Q: What does r2SCAN+rVV10 give for the reaction Si(SiH3)4(g) → Si(SiH3)3* + SiH3* (dissociative adsorption) at two bonded surface atoms (bare Si and bare Si) on otherwise hydrogen-terminated Si(110) surface (in-plane supercell area of 1.25 nm²)?
A: The length of the new Si-Si bond in the product (shorter of two) is 2.36 Å and the length of the new Si-Si bond in the product (longer of two) is 2.42 Å.